DFT results

1. Ba6ZrS8 (Fm-3m): r2SCAN incompressibility 43 GPa
2. monoclinic ordered Ga0.125Al0.875N (Cm): HSE06 net magnetization 0.00 μ_B/atom